According to r2SCAN+rVV10, Ba5O4(OH)2 (P-3m1) has a d_NN(O–H) of 0.96 Å and a d_NN(Ba–O) of 2.65 Å.
At the r²SCAN level, CeY₂N₃ (P3̄m1) shows a maximum ρλ over the transport axes of 42.5 ×10⁻¹⁶ Ω m² and a degree of spin polarization of the current of -51 %.
At the r2SCAN+U level, NaCoAsO₄ (R3̄) shows a DOS effective mass m_d* of the conduction band of 0.28 mₑ, a conduction band effective density of states N_c at 300 K of 3.8e+18 cm⁻³, an energy difference from the first conduction band to the next with the same spin of 1.68 eV, a spin splitting between the conduction band edges of 0.19 eV, a m_h* of 15 mₑ and a hole DOS mass m_dh of 14 mₑ.
At the r²SCAN level, Pd3CuZn (Cmcm) shows a plasma frequency ω_p of 5.38 eV, an rms Fermi velocity ⟨v_F²⟩^(1/2) of 7.31 ×10⁵ m/s, a resistivity–mean free path product (ρλ) of 12.9 ×10⁻¹⁶ Ω m², an ω_p,min of 5.02 eV, an ω_p,max of 6.00 eV and an electrical resistivity times electron mean free path (ρ·λ) for transport along the best axis of 10.9 ×10⁻¹⁶ Ω m².
According to r²SCAN, the 99Ru Mössbauer spectrum of Y4CoRu (C2/c) has a ruthenium isomer shift referenced to metallic ruthenium of 0.24 mm/s, a signed quadrupole coupling constant (QCC) of Ru of 0.38 mm/s, an electric field gradient (EFG) V_zz at ruthenium nuclei of 4.90 ×10²¹ V/m² and an asymmetry parameter η of the Ru EFG tensor of 0.08.
According to r²SCAN, Ba3Ga2N4 (C2/c) has an E_form of -0.65 eV/atom.
According to r²SCAN, CaAg₁₀Al₂ (Fmmm) has a maximum ρλ over the transport axes of 16.6 ×10⁻¹⁶ Ω m².
According to r²SCAN, NaNp₅S₈ (I4̄) has a ⟨V_Bader⟩(Na) of 9.0 Å^3, a ⟨V_Bader⟩(Np) of 20.1 Å^3 and a ⟨V_Bader⟩(S) of 25.0 Å^3.
At the r²SCAN level, HfPt2Zn (I4/mmm) shows a CIELAB lightness L* of 79, a CIELAB a* of -1, a b* value of 0.00 and a chroma (C*_ab) of 1.
According to r²SCAN, ScHf5N6 (C2/m) has an elastic stiffness C46 of 42.5 GPa.
At the r²SCAN level, CoNi₃Si₈ (Pm3̄m) shows a reflectivity (450 nm) of 48 %, a reflectivity (550 nm) of 40 %, a reflectivity (633 nm) of 35 % and a reflectivity (650 nm) of 35 %.
According to HSE, Sn₃As₂Te₂S₄ (R3̄m) has a calculated bandgap of 0.23 eV.
According to r²SCAN, Co₄Al₃Ge (Pmmm) has a 3d-projected electron count per Co site in the occupied bands of 8.1, an occupied Co 3d band center relative to the Fermi level of -2.17 eV, a 3p-projected electron count per Al site in the occupied bands of 2.3, an occupied Al 3p band center relative to the Fermi level of -4.63 eV, a 4s-projected electron count per Ge site in the occupied bands of 1.3 and an occupied Ge 4s band center relative to the Fermi level of -10.34 eV.
At the r²SCAN level, recoil-free γ-ray resonance absorption by iridium-193 in Cr₄CoIr₃ (I4/mmm) shows a site-averaged isomer shift δ_IS (rel. to Ir metal) of 1.35 mm/s.
According to r²SCAN, In₂O₃ (Pbca) has a m_h* (∥ b) of 5.0 mₑ, an effective mass of holes in the a direction of 7.7 mₑ and a c-axis hole mass m_h,c of 8.1 mₑ.
At the r2SCAN+rVV10 level, NaTl2In3Br6 (C2/m) shows an atomic volume of 33.4 Å³ per atom.